Computed values

We ran r2SCAN+rVV10 on Mo(110)-supported Nb2 cluster (putative global minimum, unreacted with the surface) (remark: this method missed its lab check) and found that its binding energy per atom against isolated adatoms (positive if bound) is 0.26 eV, its energy to detach one atom as an isolated adatom is 0.53 eV, its energy per atom relative to the bulk metal is 0.49 eV and its binding energy per atom against free atoms (positive if bound) is 6.27 eV.
When W_6 cluster on 1L-WS2 (putative global minimum, unreacted with the surface) is calculated with rev-vdW-DF2 (remark: the same calculation in r2SCAN+rVV10 missed its lab check; the intact adatom is only metastable), the binding energy per atom against isolated adatoms (positive if bound) is 4.00 eV.
We ran r2SCAN+rVV10 on a supported Co_5 cluster on bare m-WO3(001) (putative global minimum, unreacted with the surface) (remark: this method missed its lab check; may include a change of the surface itself; an atom lies within the surface; includes the cost of raising sunken adatoms to the surface) and found that its binding energy per atom against isolated adatoms (positive if bound) is -0.61 eV and its energy to detach one atom as an isolated adatom is -0.65 eV.
We ran r2SCAN+rVV10 on Al(111)-supported Bi5 cluster (putative global minimum, unreacted with the surface) (remark: this method missed its lab check) and found that its binding energy per atom against isolated adatoms (positive if bound) is -0.11 eV, its energy to detach one atom as an isolated adatom is -0.06 eV, its binding energy per atom against free atoms (positive if bound) is 2.74 eV and its energy to split into adsorbed clusters of 3 and 2 atoms is -0.01 eV.
When a 3-atom Co cluster on bare cubic TaN(100), distorted (lowest form found, unreacted with the surface) is calculated with r2SCAN+rVV10 (remark: this method missed its lab check; the intact adatom is only metastable; the slab's magnetism may be an artefact; a soft, vacancy-free slab, unlike the real crystal), the binding energy per atom against isolated adatoms (positive if bound) is 0.62 eV and the energy to detach one atom as an isolated adatom is 0.91 eV.
When a 5-atom Mg cluster on bare β-Si3N4(0001) (putative global minimum, unreacted with the surface) is calculated with PBEsol (remark: the same calculation in r2SCAN+rVV10 missed its lab check; the intact adatom is only metastable; the surface is metastable, as it has a lower form; the flat form isn't level), the binding energy per atom against isolated adatoms (positive if bound) is -0.11 eV.
We ran RPBE on a 3-atom Al cluster on bare C54-TiSi2(001) (lowest form found, unreacted with the surface) (remark: the same calculation in r2SCAN+rVV10 missed its lab check; rests on an intact structure that is metastable against reacting with the surface; the thin slab distorts; the surface is metastable, as it has a lower form) and found that its binding energy per atom against isolated adatoms (positive if bound) is 0.38 eV and its energy to detach one atom as an isolated adatom is 0.51 eV.
We ran rev-vdW-DF2 on 4-atom copper nucleus on α-cristobalite SiO2(101) bearing 4.9 single (non-geminal) silanols per nm² (putative global minimum, unreacted with the surface) (remark: the same calculation in r2SCAN+rVV10 missed its lab check; the intact adatom is only metastable; the flat form isn't level) and found that its binding energy per atom against isolated adatoms (positive if bound) is 1.37 eV.
When Ti_4 cluster on the bare buckled-dimer Si(100) surface in its p(2×2) cell (putative global minimum, unreacted with the surface) is calculated with rev-vdW-DF2 (remark: the same calculation in r2SCAN+rVV10 missed its lab check; may include a change of the surface itself; an atom lies within the surface; the intact adatom is only metastable; a much lower form may have been missed; the flat form isn't level), the binding energy per atom against isolated adatoms (positive if bound) is -0.02 eV.